Calculated properties

When CeYCo4Si4 (C2/m) (+1% (001) biaxial strain) is calculated with PET-OMat-S (machine-learned potential), the cell volume per atom is 15 Å^3/atom.

When MgIn2GeO6 (P4/mmm) is calculated with DFT (PBEsol), the cell volume per atom is 11 Å^3/atom.